Calculated properties

CrTiO₄ (Pmn2₁) / DFT (r2SCAN) / energy of formation: -2.7 eV/atom
trirutile LiMgFeF₆ (P4₂nm) / DFT-PBE / energy of formation: -2.8 eV/atom
RbWMoBr7 (P1) / r2SCAN+rVV10 / energy of formation: -0.9 eV/atom
GdMg₅ (F4̄3m) / DFT (r2SCAN) / energy of formation: 0.0 eV/atom